Computed values

1. triclinic sodium orthotitanate (Na4TiO4) (P-1): GW (G₀W₀@HSE06) theoretical maximum gap around the Fermi energy 5.933 eV, theoretical HOMO-LUMO energy gap ΔEHL 5.933 eV
2. hexagonal IrTi6Ge2 (P-62m), neutral V_Ge defect, periodic cell with 27 atoms: r2SCAN+SOC density of states N(E) averaged over approximately EF ± 0.4 eV 1.088 states/eV per atom
3. Ti2MoCu (P4/mmm): HSE theoretical band gap 0.00 eV
4. RbFeS2 (C2/m): WC theoretical maximum gap around the Fermi energy 0.485 eV, theoretical HOMO-LUMO energy gap ΔEHL 0.485 eV
5. rhombohedral In2Pd3S2 (R-3m), neutral V_S defect, 28-atom supercell, elemental reference states: DFT-LDA (remark: doubtful: it includes the strain energy of another functional's geometry) defect formation enthalpy ΔHf 2.37 eV
6. Ba4PBiO (I4mm): HSE theoretical maximum gap around the Fermi energy 1.179 eV, theoretical HOMO-LUMO energy gap ΔEHL 1.179 eV
7. trigonal NbHfCN (P3m1), (11-20) surface, 6.2 Å thick film: DFT-LDA density of states N(E) averaged over approximately EF ± 0.2 eV 0.591 states/eV per atom
8. trigonal CaKSbI6 (P312): MACE-MPA-0+D3(BJ) (machine-learned potential) formation energy from the elements -1.35 eV/atom